Computed values

MgHf5N6 (space group C2/m) was studied in r²SCAN, where its absorption of a small sphere in water (400 to 700 nm) equals 54 μm²/μm³ and its absorption of a small sphere in water (700 to 1350 nm) equals 2.8 μm²/μm³.